Computed values

[DFT-r2SCAN] Co2GaSn3 [#42]: mean interatomic distance between gallium and its 15 nearest neighbouring atoms = 3.078 angstrom